Simulation summary

Calculations on wurtzite GaN with Mg on 4.17% of the cation sites and Nb on 2.08% of the cation sites (stress-free, one quasi-random Ga45Mg2NbN48 cell, uniform polarization reversal through the layered hexagonal structure) with r2SCAN+rVV10 yield a volume per cation at the transition state of 22.33 Å3, a c/a (TS) of 1.414 and a calculated band gap E_g (at the transition state) of 1.87 eV. With r2SCAN+rVV10, we obtain for ZnO:Mg (16.7 cat%), layered hexagonal structure with the layers fixed flat (ε_xx = ε_yy = +2% referred to the wurtzite phase's (0001) plane, one SQS realization, Zn₄₀Mg₈O₄₈) a V per cation of 21.74 Å3, a lattice parameter ratio c/a of 1.402 and a mean of the two in-plane normal stresses (positive in tension) of -12.4 GPa. With r2SCAN+rVV10, we obtain for zinc-blende-type Al₀.₈₃Sc₀.₁₇N alloyed with Gd at a cation fraction of 2.08% (0 GPa, Al₃₉Sc₈GdN₄₈ quasirandom supercell, single configuration) a V per cation of 22.30 Å3. With r2SCAN+rVV10, we obtain for La:Hf₀.₅Zr₀.₅O₂ in the antipolar Pbca phase, 6.25 cation% La, with compensating V_O on 1.56% of O sites (0 GPa, Hf₁₅Zr₁₅La₂O₆₃ quasirandom supercell, single configuration) a V per cation of 33.93 Å3. Calculations on ZrO₂:Ba (Pca2₁, 9.38% cation-site substitution, 4.69% of O sites vacant for charge balance) (0 GPa, Zr₂₉Ba₃O₆₁ quasirandom supercell, single configuration) with r2SCAN+rVV10 (remark: the polar phase is strongly distorted) yield a V per cation of 35.13 Å3 and an avg. polar displacement of anions vs. ideal fluorite lattice sites of 0.196 Å. Calculations on wurtzite Al0.67Sc0.33N with Ga on 16.7% of the cation sites ((0001) film at +1% biaxial strain, one quasi-random Al24Sc16Ga8N48 cell, lowest unconstrained path found for polarization reversal in 48 formula units) with r2SCAN+rVV10 yield a volume per cation at the transition state of 23.67 Å3, a c/a (TS) of 1.518 and a calculated band gap E_g (at the transition state) of 3.16 eV. Calculations on non-polar orthorhombic (Pbcn) Hf0.5Zr0.5O2 with Sc on 6.25% of the cation sites, compensating vacancies on 1.56% of the O sites and uncompensated vacancies on 1.56% of the O sites (0 GPa, Hf₁₅Zr₁₅Sc₂O₆₂ quasirandom supercell, single configuration) with r2SCAN+rVV10 (remark: an electronic state is unsure) yield a V per cation of 36.41 Å3. Calculations on Li/Nb co-substituted wurtzite GaN with cation-site fractions of 8.33% Li and 8.33% Nb (zero external stress, single Ga₄₀Li₄Nb₄N₄₈ SQS cell, concerted ferroelectric switching via layered hexagonal geometry) with r2SCAN+rVV10 yield a volume per cation at the transition state of 22.47 Å3, a c/a (TS) of 1.406 and a calculated band gap E_g (at the transition state) of 0.99 eV. Calculations on Hf₀.₅Zr₀.₅O₂ in the polar orthorhombic Pca2_1 structure with Y replacing 12.5% and Ce replacing 6.25% of the cations, charge-balanced by vacancies on 3.12% of the O sites (0 GPa, Hf₁₃Zr₁₃Y₄Ce₂O₆₂ quasirandom supercell, single configuration) with r2SCAN+rVV10 (remark: the polar phase is strongly distorted; a more distorted form of the stress-free polar phase is lower) yield a V per cation of 34.51 Å3 and an avg. polar displacement of anions vs. ideal fluorite lattice sites of 0.177 Å. With r2SCAN+rVV10, we obtain for Gd-doped tetragonal (P42/nmc) HfO₂ with Gd on 6.25% of cation sites and compensating vacancies on 1.56% of O sites (film constrained in plane to the (001) net of the polar phase, biaxially strained by +3%, own lowest-energy orientation, alloy modeled by one Hf₃₀Gd₂O₆₃ SQS) (remark: the tetragonal cell is distorted, and is tetragonal only on average) a V per cation of 35.35 Å3 and a mean of the two in-plane normal stresses (positive in tension) of 5.6 GPa. With r2SCAN+rVV10, we obtain for w-AlN with 16.7% In on the cation sublattice, ordered as complete columns parallel to c (homogeneous ferroelectric switching via the layered hexagonal (h-BN-like) state, Al₄₀In₈N₄₈ supercell, zero external stress) a volume per cation at the transition state of 21.12 Å3, a c/a (TS) of 1.294 and a calculated band gap E_g (at the transition state) of 2.58 eV. Calculations on HfO₂ (Pca2₁) doped with Ti at 9.38% of the cation sublattice (0 GPa, Hf₂₉Ti₃O₆₄ quasirandom supercell, single configuration) with r2SCAN+rVV10 yield a V per cation of 32.74 Å3 and an avg. polar displacement of anions vs. ideal fluorite lattice sites of 0.276 Å. With r2SCAN+rVV10, we obtain for tetragonal (P42/nmc) ZrO2 with Be on 3.12% of the cation sites and compensating vacancies on 1.56% of the O sites (clamped to the polar phase's (111) plane at +2% biaxial strain, in its own lowest orientation, one quasi-random Zr31BeO63 cell) (remark: the tetragonal cell is distorted, and is tetragonal only on average) a V per cation of 34.11 Å3 and a mean of the two in-plane normal stresses (positive in tension) of 3.0 GPa. Calculations on monoclinic (P21/c) ZrO2 with Ti on 12.5% of the cation sites (clamped to the polar phase's (111) plane at -2% biaxial strain, in its own lowest orientation, one quasi-random Zr28Ti4O64 cell) with r2SCAN+rVV10 (remark: the monoclinic phase is strongly distorted) yield a V per cation of 34.26 Å3 and a mean of the two in-plane normal stresses (positive in tension) of -3.0 GPa. Calculations on Al₀.₇₅Sc₀.₂₅N in the layered hexagonal phase constrained flat, with anion-site O at 6.25% and compensating cation vacancies at 2.08% of cation sites (0 GPa, Al₃₅Sc₁₂N₄₅O₃ quasirandom supercell, single configuration) with r2SCAN+rVV10 yield a V per cation of 21.16 Å3 and a lattice parameter ratio c/a of 1.248. Calculations on polar orthorhombic ZrO₂ (space group Pca2_1) with 6.25% of the cations replaced by Nb and 3.12% of the anions replaced by N (0 GPa, Zr₃₀Nb₂O₆₂N₂ quasirandom supercell, single configuration) with r2SCAN+rVV10 yield a V per cation of 33.80 Å3 and an avg. polar displacement of anions vs. ideal fluorite lattice sites of 0.282 Å. Calculations on charge-compensated Ba-doped HfO₂, space group Pbcn (No. 60), 6.25% cation-site doping, 3.12% of O sites vacant (0 GPa, Hf₃₀Ba₂O₆₂ quasirandom supercell, single configuration) with r2SCAN+rVV10 yield a V per cation of 35.75 Å3. Calculations on ZnO (wurtzite), Mg content 66.7% of cation sites ((0001) film under +1% biaxial strain, one quasirandom Mg₃₂Zn₁₆O₄₈ supercell, lowest of the unconstrained polarization-reversal paths found, 48 f.u. reversed) with r2SCAN+rVV10 yield a volume per cation at the transition state of 23.61 Å3, a c/a (TS) of 1.532 and a calculated band gap E_g (at the transition state) of 2.88 eV. With r2SCAN+rVV10, we obtain for polar orthorhombic (Pca21) Hf0.5Zr0.5O2 with La on 12.5% of the cation sites and Nb on 12.5% of the cation sites (stress-free, one quasi-random Hf12Zr12La4Nb4O64 cell, uniform polarization reversal with oxygen crossing the cation planes, through Pbcm) a volume per cation at the transition state of 34.21 Å3 and a calculated band gap E_g (at the transition state) of 3.34 eV. With r2SCAN+rVV10, we obtain for AlN:Sc (50 cat%), layered hexagonal structure with the layers fixed flat (ε_xx = ε_yy = -3% referred to the wurtzite phase's (0001) plane, one SQS realization, Al₂₄Sc₂₄N₄₈) a V per cation of 21.33 Å3, a lattice parameter ratio c/a of 1.392 and a mean of the two in-plane normal stresses (positive in tension) of -32.5 GPa. With r2SCAN+rVV10, we obtain for antipolar Hf₀.₅Zr₀.₅O₂ (orthorhombic, Pbca, No. 61) with cation-site occupancies of 12.5% La and 6.25% Ge and a compensating O-site vacancy fraction of 3.12% (0 GPa, Hf₁₃Zr₁₃La₄Ge₂O₆₂ quasirandom supercell, single configuration) a V per cation of 34.45 Å3. With r2SCAN+rVV10, we obtain for Li/V co-doped rocksalt AlN with 4.17% Li and 4.17% V on the cation sites (0 GPa, Al₄₄Li₂V₂N₄₈ quasirandom supercell, single configuration) a V per cation of 16.55 Å3. With r2SCAN+rVV10, we obtain for rock salt GaN with Zn on 25% of the cation sites and Zr on 25% of the cation sites (stress-free, one quasi-random Ga24Zn12Zr12N48 cell) a V per cation of 20.83 Å3. With r2SCAN+rVV10, we obtain for ZrO₂:Be (Pca2₁, 6.25% cation-site substitution, 3.12% of O sites vacant for charge balance) (0 GPa, Zr₃₀Be₂O₆₂ quasirandom supercell, single configuration) a V per cation of 33.92 Å3 and an avg. polar displacement of anions vs. ideal fluorite lattice sites of 0.225 Å. Calculations on polar orthorhombic (Pca21) HfO2 with Y on 12.5% of the cation sites and compensating vacancies on 3.12% of the O sites (stress-free, one quasi-random Hf28Y4O62 cell, lowest unconstrained path found for polarization reversal in 32 formula units) with r2SCAN+rVV10 yield a volume per cation at the transition state of 33.81 Å3 and a calculated band gap E_g (at the transition state) of 4.49 eV. With r2SCAN+rVV10, we obtain for P21/c-Hf₀.₅Zr₀.₅O₂ (film constrained in plane to the (011) net of the polar phase, biaxially strained by +1%, own lowest-energy orientation, alloy modeled by one Hf₁₆Zr₁₆O₆₄ SQS) a V per cation of 34.47 Å3 and a mean of the two in-plane normal stresses (positive in tension) of -0.3 GPa. Calculations on ZrO₂:Y (Pca2₁, 6.25% cation-site substitution, 1.56% of O sites vacant for charge balance) (zero external stress, single Zr₃₀Y₂O₆₃ SQS cell, concerted ferroelectric switching via tetragonal geometry) with r2SCAN+rVV10 yield a volume per cation at the transition state of 34.23 Å3 and a calculated band gap E_g (at the transition state) of 4.06 eV. With r2SCAN+rVV10, we obtain for wurtzite Al₀.₆₇Sc₀.₃₃N alloyed with Ca at 4.17% of the metal sites and O at 4.17% of the non-metal sites (fully relaxed, one Al₃₀Sc₁₆Ca₂N₄₆O₂ SQS, lowest unconstrained polarization switching pathway found for 48 f.u.) a volume per cation at the transition state of 23.37 Å3, a c/a (TS) of 1.449 and a calculated band gap E_g (at the transition state) of 2.67 eV. Calculations on polar orthorhombic (Pca21) Hf0.5Zr0.5O2 with Y on 6.25% of the cation sites and compensating vacancies on 1.56% of the O sites ((001) film at -2% biaxial strain, one quasi-random Hf15Zr15Y2O63 cell, uniform polarization reversal with the polar and spacer layers swapping roles) with r2SCAN+rVV10 yield a volume per cation at the transition state of 32.92 Å3 and a calculated band gap E_g (at the transition state) of 4.06 eV. Calculations on Se-doped wurtzite ZnO (4.17% anion substitution) (Zn₄₈O₄₆Se₂ supercell, cell shape and volume relaxed to zero stress) with r2SCAN+rVV10 yield a V per cation of 24.04 Å3, a lattice parameter ratio c/a of 1.612 and an average internal structural parameter u of 0.3794. Calculations on GaN (wurtzite), Sc content 50% of cation sites ((0001) growth plane, +2% biaxial strain, disorder represented by a single quasi-random Ga₂₄Sc₂₄N₄₈ supercell) with r2SCAN+rVV10 yield a V per cation of 25.30 Å3, a lattice parameter ratio c/a of 1.422, an average internal structural parameter u of 0.4186 and a mean of the two in-plane normal stresses (positive in tension) of 3.3 GPa. Calculations on HfO₂ in the orthorhombic Pbcn structure with 6.25% Al and 6.25% Nb substitution on the cation sublattice (0 GPa, Hf₂₈Al₂Nb₂O₆₄ quasirandom supercell, single configuration) with r2SCAN+rVV10 yield a V per cation of 35.60 Å3.